DFT results

compound	space group	theory	result
ZrNbRu2	Fm-3m, #225	DFT (r2SCAN)	heat of formation -0.47 eV per atom
Zn4Sn2SiGeN8	Pm	PBE0	median of the optical transition energies 9.452 eV